an orthorhombic La2TiO5(210) slab was studied in band alignment (HSE06, as a correction to r²SCAN), where its HSE06 conduction band offset relative to cubic SiC equals 2.86 eV, its valence-band discontinuity ΔEv seen by holes from cubic SiC (HSE06 hybrid functional) equals 0.11 eV and its lowest carrier injection barrier from cubic-phase SiC calculated with HSE06 for the lowest-energy facet equals 0.11 eV.